Calculated properties

Compound, Symmetry, Functional, Remark, Enthalpy of mixing ΔH_mix from the Fm-3m end members CeS2 and SnS2 [meV atom⁻¹]
Ce3SnS8, Pm-3m, SevenNet-0 (machine-learned potential), doubtful: the cell and its end members may not have kept one structure, 19.88